DFT results

- AuGaZn4 (P4/mmm), germanium-on-gallium substitution (Ge_Ga), 1 out of 4: SevenNet-0 (machine-learned potential) substitution energy 0.39 eV
- PbSSeSn (Cm), arsenic-on-selenium substitution (As_Se) (next to 2 Pb and 3 Sn), 1 out of 6: SevenNet-0 (machine-learned potential) (remark: doubtful: it includes the strain energy of another functional's geometry) substitution energy 1.02 eV
- CaPbSr (Pnma), tin-on-lead substitution (Sn_Pb), 1 out of 8: PET-OMat-S+D3(BJ) (machine-learned potential) substitution energy -0.35 eV
- AgO8Te2Y (I-4), selenium-on-tellurium substitution (Se_Te) (site 1 of 2), 1 out of 8: r2SCAN+D3(BJ)-ATM substitution energy 0.89 eV
- AgAl5 (P4/mmm), Ga substituting for Al (site 1 of 3), 1 in 20: r2SCAN+SOC substitution energy 0.19 eV
- As5Ga6P (Pm), tellurium-on-arsenic substitution (Te_As) (site 3 of 5), 1 out of 10: GAM (remark: doubtful: it includes the strain energy of another functional's geometry) substitution energy 0.70 eV
- SrPt4P6 (C2/c), Si substituting for P (site 3 of 3), 1 in 24: r²SCAN substitution energy 0.99 eV
- ScTe2Y2 (P4/mbm), titanium-on-yttrium substitution (Ti_Y), 1 out of 12: HSE substitution energy 1.72 eV
- S3TeVW (P3m1), arsenic-on-sulfur substitution (As_S) (site 5 of 6), 1 out of 18: optB86b-vdW (remark: doubtful: it includes the strain energy of another functional's geometry) substitution energy 1.38 eV
- stannite-type CdCu2GeTe4, gallium-on-cadmium substitution (Ga_Cd), 1 out of 5: PET-OMat-S (machine-learned potential) substitution energy 0.39 eV
- CoCuIrSi (F-43m), palladium-on-copper substitution (Pd_Cu), 1 out of 8: HSE substitution energy 1.14 eV
- Ca5Ir3O12 (P-62m), Li substituting for Ca (6-fold site), 1 in 10: BLYP (remark: doubtful: it includes the strain energy of another functional's geometry) substitution energy 3.77 eV
- Al3Sc4Ti (P4/mmm), hafnium-on-scandium substitution (Hf_Sc), 1 out of 16: HSE substitution energy 0.21 eV
- LaMg10Pd2 (Fmmm), barium-on-lanthanum substitution (Ba_La), 1 out of 4: BEEF-vdW (remark: doubtful: it includes the strain energy of another functional's geometry) substitution energy 0.38 eV
- AlAs3Ga3N (Pmm2), titanium-on-gallium substitution (Ti_Ga) (site 3 of 3), 1 out of 12: HSE substitution energy -1.94 eV
- Ca2Ge3Ir4Zn (C222), gallium-on-germanium substitution (Ga_Ge) (5-fold site), 1 out of 9: BEEF-vdW (remark: doubtful: it includes the strain energy of another functional's geometry) substitution energy 0.19 eV
- Pt5Se6Te4 (P-3m1), indium-on-platinum substitution (In_Pt) (next to 3 Se and 3 Te), 1 out of 20: r2SCAN+SOC (remark: doubtful: it includes the strain energy of another functional's geometry) substitution energy -0.05 eV
- wurtz-stannite AgCd2GaS4, nickel-on-gallium substitution (Ni_Ga), 1 out of 4: HSE substitution energy 1.99 eV
- AlB4Cr2V (Pmmm), tungsten-on-vanadium substitution (W_V), 1 out of 4: r²SCAN substitution energy 1.56 eV
- AlCr5V6 (C2/m), titanium-on-vanadium substitution (Ti_V) (next to 1 Al, 7 Cr and 6 V), 1 out of 12: r2SCAN+rVV10 substitution energy 0.36 eV
- Mn5Si3-type Si3Zr5 (P6_3/mcm), cadmium-on-silicon substitution (Cd_Si), 1 out of 12: MACE-MPA-0 (machine-learned potential) substitution energy 2.56 eV
- AtBi (C2/m), selenium-on-bismuth substitution (Se_Bi) (3-fold site), 1 out of 12: HSE06+D3(BJ) (remark: doubtful: it includes the strain energy of another functional's geometry) substitution energy 0.18 eV
- monoclinic CdH2O2, gallium-on-cadmium substitution (Ga_Cd), 1 out of 6: GGA-PBEsol substitution energy -0.52 eV
- Cr8TaZr3 (Cm), yttrium-on-zirconium substitution (Y_Zr) (next to 12 Cr, 3 Ta and 1 Zr), 1 out of 9: HSE (remark: doubtful: it includes the strain energy of another functional's geometry) substitution energy 2.01 eV